DFT results

crystal; symmetry; system; functional; defect formation energy [eV]
CaRuGa2; Pnma, no. 62; V_Ca[0], Ca-rich; DFT-r2SCAN; 2.66
Ca5Au3; I4/mcm, no. 140; V_Au[0], Wyckoff site 8h, x = 0.37, y = 0.87, z = 0, gold-rich growth; DFT-r2SCAN; 2.06
Nb5B6; Cmmm; neutral B vacancy, site 4j at 0 0.46 0.5, B-rich; DFT-r2SCAN; 1.53
CaFeIrSi2; I-4m2, no. 119; V_Fe[0], Fe-rich; DFT-r2SCAN; 1.15
Sr2Fe3O3Se2; Pbam; neutral Sr vacancy, Sr-rich; DFT-r2SCAN; 3.93
c-Zr3N4; I-43d; neutral N vacancy, N-rich; DFT-r2SCAN; 2.65
C2H10Ce2F10N2; C2/c, no. 15; V_C[0], C-rich; r2SCAN+rVV10; -0.11
Zr2Al4C5; R-3m, no. 166; V_C[0], Wyckoff position 6c at (0, 0, 0.14), C-rich limit; DFT-r2SCAN; 0.09
MgZnTeSe; R3m, no. 160; V_Mg[0], Mg-rich; r2SCAN+rVV10; 4.50
CaFe3Ti4O12; Im-3; neutral Ti vacancy, Ti-rich; r2SCAN+U; 7.74
Si7C; P-43m, no. 215; V_C[0], C-rich; DFT-r2SCAN; 0.95
Bi12SnO20; I23, no. 197; V_Sn[0], Sn-rich; DFT-r2SCAN; 6.38
benitoite-type BaTiSi3O9; -; V_O[0], 12l site at (0.1, 0.42, 0.11), under O-rich conditions; DFT-r2SCAN; 5.88
Rh2Al9; P21/c, no. 14; V_Rh[0], Rh-rich; DFT-r2SCAN; 3.95
Ga7BN8; Cm; neutral B vacancy, B-rich; DFT-r2SCAN; 6.32
Ru2Ge3; Pbcn; neutral Ru vacancy, site 4c at 0 0.04 0.25, Ru-rich; DFT-r2SCAN; 2.57
TaVO5; Pnma; neutral Ta vacancy, Ta-rich; DFT-r2SCAN; 16.14
Y2MoO5; Pnma, no. 62; V_O[0], Wyckoff position 4c at (0.0, 0.25, 0.93), O-rich limit; r2SCAN+U; 5.10
BaAgAs; P63/mmc; neutral Ag vacancy, Ag-rich; r2SCAN+rVV10; 0.19
Sc2Se3; Fddd, no. 70; V_Sc[0], Wyckoff site 16g, x = 0.12, y = 0.12, z = 0.04, scandium-rich environment; DFT-r2SCAN; 7.17
Ba3Sc(CO3)F7; Cmcm, no. 63; V_C[0], C-rich; DFT-r2SCAN; 6.53
La3Ga4Al7; C2/m, no. 12; V_Al[0], Wyckoff position 4i (0.33, 0, 0.97), Al-rich limit; DFT-r2SCAN; 0.56
Mn2Al3; P4132; neutral Al vacancy, Al-rich; DFT-r2SCAN; 1.32
FeSi-type CoSi; -; V_Co[0], Co-rich; DFT-r2SCAN; 1.21